Calculated properties

| formula | space group | system | method | remark | bulk modulus K [GPa] |
|---|---|---|---|---|---|
| MoRuCo | Amm2 | - | MACE-MPA-0 (machine-learned potential) | - | 273 |
| NbPt7 | Fm-3m | - | PET-OMat-S (machine-learned potential) | - | 239 |
| Sn4SSe2Te | P4/mmm | on the lattice of Pb4SSe2Te | SG4 | - | 38 |
| CaPd5AlGa | I4mm | - | PET-OMat-S (machine-learned potential) | - | 110 |
| HfNb2CrC4 | C2/m | - | MACE-MPA-0 (machine-learned potential) | - | 268 |
| CaMgO4 | P-1 | P-1 order with 58% unlike pairs | MACE-MPA-0 (machine-learned potential) | - | 110 |
| Rb2Li2ZrSe4 | C222 | - | DFT-PBEsol | - | 17 |
| ordered In1.5Ga2.5C3 | Pm | - | PET-MAD-S 1.6 (machine-learned potential) | - | 109 |
| HfPdCu | I4mm | - | SevenNet-l3i5 (machine-learned potential) | - | 154 |
| Fe7Sn7F34 | C2/m | - | MACE-MPA-0 (machine-learned potential) | not the ground state | 48 |
| W2RuB2 | P4/mbm | - | SevenNet-0 (machine-learned potential) | - | 343 |
| Ti3VC2N2 | R-3m | - | PET-OMAD-S (machine-learned potential) | - | 274 |
| β-RbCuC2 | - | - | DFT (LDA) | - | 39 |
| MnPt4Cu3 | Pmmm | - | MACE-MPA-0 (machine-learned potential) | - | 184 |
| ZrTe3 | P4/mmm | - | MACE-MPA-0 (machine-learned potential) | - | 66 |
| ordered Mg0.75Hg0.25Te0.25Se0.75 | Imm2 | - | PET-OMat-S (machine-learned potential) | - | 41 |